{"formula": "Ta₂BaLi₂O₇", "sg": "I4/mmm, No. 139", "xc": "PBEsol", "lattice constant a [Å]": 3.982, "lattice constant c [Å]": 18.16}
{"formula": "SnMg₂GeO₆", "sg": "R3, No. 146", "case": "neutral antisite tin on the magnesium sublattice (site 2 of 2), 40-atom simulation cell, with respect to the elemental phases", "xc": "LDA", "remark": "doubtful: it includes the strain energy of another functional's geometry", "formation energy [eV]": 5.63}
{"formula": "GaInO₃", "sg": "Cm, No. 8", "case": "neutral gallium monovacancy (4-fold site), 30-atom simulation cell, with respect to the elemental phases", "xc": "r²SCAN+rVV10", "remark": "doubtful: it includes the strain energy of another functional's geometry", "formation energy [eV]": 9.30}
{"formula": "NiTiSi₂", "case": "slab model of the (100) surface, ≈8-Å-thick layer with the outermost Ti substituted by Zr, indices in the ordered crystal's lattice basis", "xc": "RPBE", "work function [eV]": 3.83}
{"formula": "Si₆C₅Ge", "sg": "Cm, No. 8", "case": "neutral antisite silicon on the carbon sublattice (site 5 of 5), 24-atom host supercell", "xc": "vdW-DF-cx", "density of states within about 0.4 eV of the Fermi level [states/eV per atom]": 0.089}
{"formula": "silver indium telluride chalcopyrite", "xc": "LDA", "shear modulus (Hill average) [GPa]": 15.06, "Young's modulus (Hill average) [GPa]": 41.24, "elastic constant C11 [GPa]": 64.63, "elastic constant C12 [GPa]": 47.32, "elastic constant C13 [GPa]": 46.15, "elastic constant C33 [GPa]": 64.38}
{"formula": "Si₂CGe(100) surface", "sg": "Pmn2₁, No. 31", "case": "6.7 Å thick film", "xc": "PBE", "electron affinity [eV]": 4.40}
{"formula": "Nb₂CN(112̄0) surface", "sg": "P3m1, No. 156", "case": "9.8 Å thick film", "xc": "PW91", "remark": "doubtful: it includes the strain energy of another functional's geometry", "surface energy [J/m²]": 1.46}
{"formula": "ZnAu₂SiO₄", "sg": "P3̄m1, No. 164", "case": "neutral oxygen monovacancy (3-fold site), 32-atom simulation cell, with respect to the elemental phases", "xc": "PBE+D3", "remark": "doubtful: it includes the strain energy of another functional's geometry", "formation energy [eV]": 6.18}
{"formula": "Mg₄GeSnO₈", "sg": "P3m1, No. 156", "xc": "PBE", "lattice constant a [Å]": 6.119, "lattice constant c [Å]": 5.150}
{"formula": "CuAu₃(111) surface", "sg": "Pm3̄m, No. 221", "case": "9.2 Å thick film", "xc": "EAM (force field)", "surface energy [J/m²]": 1.26}
{"formula": "GaIn₅P₆", "sg": "P4̄m2, No. 115", "case": "neutral indium monovacancy (site 3 of 3), 24-atom host supercell", "xc": "PBEsol", "remark": "doubtful: the moment doesn't fit the electron count, so bands are partly filled on this k-mesh", "net spin moment of the cell [μB]": 1.267, "largest spin moment on one atom [μB]": 0.115}
{"formula": "PdTa2S3Se3", "sg": "Cm", "case": "sheet, 1 layer", "xc": "vdW-DF2", "calculated band gap [eV]": 0.00}
{"formula": "Cd₃SeTe₂", "sg": "P3m1, No. 156", "xc": "PET-MAD-S 1.6 (machine-learned potential)", "formation energy [eV per atom]": -0.63}
{"formula": "sodium hydroxide (NaOH)", "sg": "Pbcm, No. 57", "xc": "PBE", "calculated widest gap near the Fermi level [eV]": 3.519, "calculated gap between filled and empty levels [eV]": 3.519}
{"formula": "titanium disilicide (TiSi₂)", "case": "slab model of the (100) surface, about 7 Å thick, with hafnium in place of the outermost titanium", "xc": "PBE", "density of states within about 0.2 eV of the Fermi level [states/eV per atom]": 0.654}